hexagonal Zn3Zr (space group P6_3/mmc); MACE-MPA-0 (machine-learned potential); volume: 16.6 Å³/atom
monoclinic ordered ZnS0.6Te0.4 (space group C2), [010] axis strained uniaxially by -3%; PBEsol; volume: 22.2 Å³/atom
cubic PbLiNa2 (space group F-43m); PBEsol (remark: doubtful); volume: 24.8 Å³/atom
spinel AgIn5S8; PET-OMAD-S (machine-learned potential); volume: 22.6 Å³/atom
Ba4SrAu2S2O6 (space group C2/m); PBEsol; volume: 20.0 Å³/atom
orthorhombic sodium aurate (space group Cmcm); r²SCAN; volume: 14.6 Å³/atom
tetragonal ScAsSe (space group I4/mmm); HSE06; volume: 19.5 Å³/atom
kesterite copper zinc germanium sulfide; PET-OMAD-S (machine-learned potential); volume: 18.2 Å³/atom